Computed values

Within DD-PBE0, 2H-CuYO2 is found to have a calculated smallest direct gap of 4.486 eV.

Within DD-RSH-CAM+SOC, RhAgCs2Cl6 [#164] (+2% biaxial strain in the (10-10) plane) is found to have a calculated smallest direct gap of 5.376 eV.

Within HSE12, Hg3BeSe2Te2 [R3m] (remark: doubtful) is found to have a calculated smallest direct gap of 0.312 eV.

SnMgTe2 [#156] was studied in HSE06 hybrid DFT, where its calculated smallest direct gap equals 1.867 eV.